Simulation summary

Within rev-vdW-DF2, COOH on Mo(110) in the presence of preadsorbed Cp (2.3 × 10¹⁴ cm⁻²) (slab cell with a surface area of 1.75 nm²) is found to have a smallest bond length between O of the adsorbate and Mo of the surface of 2.21 Å, a smallest bond length between C of the adsorbate and Mo of the surface of 2.12 Å, a d_max(O-C) within the adsorbate of 1.38 Å and an internal O-H bond length of the adsorbate of 0.98 Å.